Calculated properties

We ran DFT-r2SCAN on Hf2ZrPt4Sb4 (I-42m) and found that its electron Frohlich coupling is 0.170, its electron polaron binding is 3.8 meV, its electron polaron mass is 0.55 m_e and its mean longitudinal polar phonon is 22 meV. We ran DFT-r2SCAN on Ag3Hf2F14 (P-1) and found that its rms displacement along one axis at 0 K (Ag) is 0.040 Å, its rms displacement along one axis at 0 K (Hf) is 0.032 Å and its rms displacement along one axis at 0 K (F) is 0.073 Å.